DFT results

Crystal, Symmetry, Theory, Remark, Formation energy [eV per atom]
Mo-Pd compound MoPd2, Cmcm, HSE06, doubtful: it includes the strain energy of another functional's geometry, -0.11
scandium nickel aluminum germanide Sc2NiAl4Ge2, I4/mmm, HSE06, doubtful: it includes the strain energy of another functional's geometry, -0.64
platinum bismuth sulfide PtBiS, P213, r2SCAN+SOC, doubtful: it includes the strain energy of another functional's geometry, -0.30
Br2 Cl2 Zr1, P2/c, r2SCAN+D3(BJ), -, -1.98